HSE run on (100) CsRbSb₂S₄ surface (space group No. 5), slab thickness = 11.8 Å finished: E_vac − E_CBM = 2.5 eV
MS-B86bl run on CaV2O5 (space group P21/m), P substituting for O (next to 3 V), 1 in 20 finished: total spin moment per cell = 0.999 μ_B, largest atomic spin magnetic moment = 0.991 μ_B
r²SCAN+SOC run on La₃CuAl₃Si₂ (space group No. 157) finished: D(E) averaged from about 0.4 eV below to about 0.4 eV above E_F = 0.439 states/eV per atom
r²SCAN run on Cs2Ga2As2O (space group C2/m), (110) surface, 11.4 Å film finished: VBM depth below vacuum = 3.1 eV
rev-vdW-DF2 run on HfPtSe₃Te (space group No. 6) finished: D(E) averaged from about 0.4 eV below to about 0.4 eV above E_F = 0.207 states/eV per atom
HISS run on GeTe (germanium telluride) (space group No. 83), (100)-oriented surface, slab thickness = 11.1 Å finished: E_vac − E_CBM = 4.1 eV; vs observed: GeTe (R3m): electron affinity = 4.2 eV (2e+20 carriers per cm³, from Al-Al2O3-GeTe junction, tunnelling)
HSE run on NiAs-type magnesium telluride (space group No. 194), germanium-for-tellurium substitution, sublattice concentration 1/24 finished: calculated width of the largest electronic gap close to E_F = 0.880 eV, calculated ε(lowest unoccupied) − ε(highest occupied) = 0.880 eV, total spin moment per cell = 2 μ_B; vs observed: undoped MgTe (phase not stated): band gap = 3.5 eV (approximate value)
r²SCAN run on BaSb₂P (space group No. 12), rubidium-for-barium substitution, sublattice concentration 1/8 finished: a-axis length = 12.44 Å, lattice constant b = 8.598 Å, c = 5.385 Å, mean dopant–neighbour distance over the 7 closest atoms = 3.653 Å, relative variation of the volume per atom = 0.745 %
N12-SX run on K2Li2HfSe4 (space group C2/m), (010) surface, 6.0 Å film finished: E_vac − E_CBM = 2.0 eV
PBEsol+DMFT run on rock-salt lead telluride (space group No. 225), titanium-for-lead substitution, sublattice concentration 1/16 finished: largest long-lived d-shell local moment in the paramagnetic state = 2.110 μ_B, largest equal-time local magnetic moment of any d shell = 2.331 μ_B
GGA-PBEsol run on (010) Ti₂RuCoSi₂ surface (space group No. 31), slab thickness = 12.2 Å finished: surface formation energy = 2.8 J/m^2
GGA-PBEsol run on TaPt8 (space group I4/mmm), (110) surface, 11.8 Å film finished: vacuum work function = 5.4 eV
r²SCAN run on Ca2LaYAl4Si4 (space group C2/m) finished: incompressibility = 69 GPa
GGA-PBEsol run on CrPt₆Sb (space group No. 123), neutral missing antimony atom, 32-site supercell finished: D(E) averaged from about 0.4 eV below to about 0.4 eV above E_F = 1.033 states/eV per atom, spin polarization P close to the Fermi level = 44.47 %, largest atomic spin magnetic moment = 2.772 μ_B
HISS run on Zn₃SSe₂ (space group No. 9) finished: calculated E_gap = 3.1 eV
r²SCAN run on Y2NiF8 (space group C2/m), (110) surface, 16.5 Å film finished: surface formation energy = 1.1 J/m^2
r²SCAN run on Mn₄Co₅Ga (space group No. 123), silicon-for-gallium substitution, sublattice concentration 1/4 finished: D(E) averaged from about 0.4 eV below to about 0.4 eV above E_F = 0.724 states/eV per atom, spin polarization P close to the Fermi level = 52.88 %, total spin moment per cell = 67.56 μ_B, largest atomic spin magnetic moment = 3.255 μ_B
PBEsol+DMFT run on FeNb₂O₆ (iron(II) niobate) (space group No. 12) finished: calculated E_gap = 1.9 eV; vs observed: FeNb2O6 (columbite, Pbcn): band gap = 2.08 eV (Fe2+ to Nb5+ charge transfer)
r²SCAN run on CrTi₂ZrN₄ (space group No. 123), neutral missing zirconium atom, 32-atom supercell, referenced to the pure elements finished: defect formation enthalpy ΔH_f = 4.1 eV
HSE run on (101̄0) SrPd₂In surface (space group No. 166), slab thickness = 8.0 Å (remark: doubtful: it includes the strain energy of another functional's geometry) finished: surface formation energy = 0.9 J/m^2
r²SCAN run on SrCaCu₄O₆ (space group No. 25) finished: 589 nm reflectivity = 13.34 %, n at 589 nm = 1.615, optical extinction coefficient at a wavelength of 589 nm = 0.785, n at 193 nm = 1.734, optical extinction coefficient at a wavelength of 193 nm = 1.073
HSE run on (110) Ni₂Ge₃O₈ surface (space group No. 12), slab thickness = 9.8 Å finished: net spin moment = 0.3 μB per atom
PET-OMAD-S (machine-learned potential) run on BaMg₉Al₃ (space group No. 2), neutral native magnesium interstitial, 26-atom supercell, referenced to the pure elements finished: defect formation enthalpy ΔH_f = 1.5 eV
SCAN+rVV10 run on In3GaV4O16 (space group C2) (remark: doubtful: it includes the strain energy of another functional's geometry) finished: ΔE_f = -2.3 eV/atom
BEEF-vdW run on CsZnInCl6 (space group P312), (11-20) surface, 12.9 Å film (remark: doubtful: it includes the strain energy of another functional's geometry) finished: surface formation energy = 0.1 J/m^2
rVV10 run on Hf3TiS7Se (space group Cm), neutral S vacancy (site 6 of 7), 36-atom cell finished: total spin moment per cell = 1.994 μ_B, largest atomic spin magnetic moment = 0.403 μ_B
HSE run on (110) La₂RhSn₄ surface (space group No. 38), slab thickness = 4.8 Å finished: calculated E_gap = 0.0 eV
r²SCAN run on (100) SrMnRhGe₂ surface (space group No. 119), slab thickness = 6.2 Å (remark: doubtful: it includes the strain energy of another functional's geometry) finished: surface formation energy = 1.2 J/m^2
optB88-vdW run on CaIrGa4 (space group Pmma), (001) surface, 20.7 Å film finished: D(E) averaged from about 0.2 eV below to about 0.2 eV above E_F = 0.352 states/eV per atom
GGA-PBEsol run on RbTlIn₂ICl₃ (space group No. 6) finished: D_calc = 4.452 g/cm³, mean NN distance = 3.016 Å, a-axis length = 8.063 Å, lattice constant b = 4.541 Å, c = 8.103 Å, lattice angle β of the conventional cell = 108.8 deg
r²SCAN+D3(BJ) run on SO₃ (sulfur trioxide) (space group No. 14), bromine-for-oxygen substitution (site 1 of 3), sublattice concentration 1/24 finished: substitutional energy = 2.7 eV
HSE run on Zr₃PdPtNiAl₃ (space group No. 174) finished: D(E) averaged from about 0.4 eV below to about 0.4 eV above E_F = 0.284 states/eV per atom